low-quartz SiO2(0001) with 9.7 geminal silanol groups per square nanometre, one impact of a neutral 25 eV Ar atom, normal incidence, impact line 1.53 Å from a top O atom and 1.77 Å from a H atom 0.1 Å below the top, slab at 0 K by r2SCAN molecular dynamics (remark: the total energy wasn't well conserved; one trajectory, not a mean) → largest recoil energy imparted to any one silicon atom of the target 1.75 eV, largest recoil energy imparted to any one oxygen atom of the target 7.10 eV, largest recoil energy imparted to any one hydrogen atom of the target 1.09 eV